Compound; Symmetry; System; Theory; Mean width of the phonons, as a share of their frequency, at 300 K by the Boltzmann equation in a learned potential [%]
monoclinic K2Ag2SnSe4; P2/c; temperature: 300; Boltzmann equation in PET-MAD, on a structure that the potential relaxed and DFT didn't; 12.70